Simulation summary

compound, symmetry, functional, mean atomic volume [Å³/atom]
V₁₆NbTaN₁₈, #187, PBEsol, 8.6
Hf3Te2O12, Ia-3d, r2SCAN, 11.6
B₉C₃N₈, #166, r2SCAN, 9.5
Be₂Zn₂Se₃S, #31, r2SCAN, 19.1
Ba₇Sr₆HgO₂₈, #2, r2SCAN, 15.8
HgAg₂SiSe₂S₂, #5, r2SCAN, 23.9
Ru₁₅NiSi₁₆, #225, r2SCAN, 12.3
K3Cu3Nb2O2Te6, I213, r2SCAN, 30.4